DFT results

CrRhAs in P-62m, #189, moments aligned ↑↑↓ by LDA (remark: doubtful) -> energy relative to the ferromagnetically initialized state -70.42 meV per Cr atom
CrTe2 in C2/m, #12, moments aligned ↑↑↓ by r2SCAN (remark: doubtful) -> energy relative to the ferromagnetically initialized state 49.13 meV per Cr atom